{"compound": "clean (111) surface of copper", "system": "acetylacetone (enol) adsorbed, slab cell with a surface area of 0.88 nm²", "method": "r2SCAN+rVV10", "d(O_ads–Cu_surf), shortest [Å]": 2.33, "net charge of the adsorbed molecule by Bader charge analysis [e]": -0.06}